Simulation summary

Crystal  Symmetry  Functional  Result
ScGeSe  P4/nmm  r2SCAN  mean Bader basin volume (Sc) 11.0 Å³; mean Bader basin volume (Ge) 21.5 Å³; mean Bader basin volume (Se) 26.4 Å³
SrBeAs₂  Fmm2  r2SCAN  theoretical band gap 0.00 eV